Calculated properties

gaseous V(SiH3)Cl3, name: trichloro(silyl)vanadium
functional: ωB97M-V//ωB97X-D3(BJ)
change in the cation's energy on relaxing from the neutral's geometry (the cation is rearranged): -1.55 eV
change in the anion's energy on relaxing from the neutral's geometry: -0.63 eV

bulk GaAs (F-43m) in which 3.12% of the arsenic sites are occupied by germanium (impurity density 6.9×10²⁰ cm⁻³), periodically doped with neutral impurities, r2SCAN cell parameters from before doping, excluding SOC
functional: LAK on r²SCAN geometries
remark: the same calculation in HSE06 missed its lab check
rise of the absorption edge: 0.334 eV
optical effective mass of the holes: 0.422 m_e
unscreened plasma energy: 1.50 eV